First-principles data

Within r2SCAN+D4, ordered Cd<sub>0.25</sub>Hg<sub>0.25</sub>Zn<sub>0.5</sub>Te<sub>0.25</sub>Se<sub>0.75</sub> in Cm (remark: doubtful: it includes the strain energy of another functional's geometry) is found to have a formation energy referenced to the Cm phases of CdHgZn<sub>2</sub>Te<sub>4</sub> and CdHgZn<sub>2</sub>Se<sub>4</sub> of 1.451 meV per atom.
SrAg<sub>2</sub>Se<sub>2</sub> in I4/mmm was studied in r²SCAN, where its hole effective mass m<sub>h</sub>* harmonically averaged over directions equals 0.816 mₑ and its optical transition energy (median) equals 4.432 eV.
solid hydrogen peroxide (HO) in P41212 was studied in r2SCAN+D3(BJ) (remark: without LO-TO splitting), where its maximum zone-center phonon frequency (no LO-TO splitting) equals 3353 cm-1.
MgZnSiO<sub>4</sub> in Imma was studied in PBEsol, where its V/N equals 9.6 A^3/atom.
Mg<sub>3</sub>ZnGa<sub>2</sub>Al<sub>3</sub> in P-62m was studied in r²SCAN, where its density of electronic states g(E) within roughly 0.2 eV on either side of the Fermi level equals 0.280 states/eV per atom.
TiMnTe<sub>4</sub> in P-3m1 (at a pressure of 1 GPa) was studied in r2SCAN+rVV10, where its density of electronic states g(E) within roughly 0.2 eV on either side of the Fermi level equals 0.497 states/eV per atom, its spin polarization P close to the Fermi level equals 51.05 % and its largest local magnetic moment (spin contribution) equals 3.583 μ_B.
Within PET-OMat-S+D3(BJ) (machine-learned potential), Bi4S4I3Cl in Cm is found to have a lowest Γ-point phonon frequency excluding acoustic modes (imaginary reported as negative) of 17.94 cm-1.
MgSc<sub>3</sub>Ir<sub>2</sub> in P4/mmm was studied in HSE06, where its ΔH<sub>f</sub> equals -0.88 eV/atom.